RPBE gives an ordered Hf0.5Zr0.5O2(010) slab [Pc] (15.9 Å thin film) an ionization energy of 7.07 eV.
HSE06@PBE gives a β-Si3N4(0001) slab [P6_3/m] (4.4 Å thin film) an ionization energy of 6.77 eV.
HSE06@PBE gives a Hf2MgO5(001) slab [Cmcm] (15.5 Å thin film) an ionization energy of 6.66 eV.
HSE06@PBE predicts that an Al2GaP3(11-20) slab [P3m1] (3.8 Å thin film) has an ionization energy of 6.36 eV.
rev-vdW-DF2 gives a freestanding sheet of BiSnSbTe4 [R3m] (number of layers: 1) an ionization energy of 5.17 eV.
r2SCAN meta-GGA predicts that a CsCNS(100) slab [Pnma] (8.2 Å thin film) has an ionization energy of 5.68 eV.
RPBE gives a beta-CuCl(11-20) slab (9.3 Å thin film) an ionization energy of 5.11 eV.
r2SCANh predicts that a freestanding sheet of B6PN5 has an ionization energy of 5.78 eV.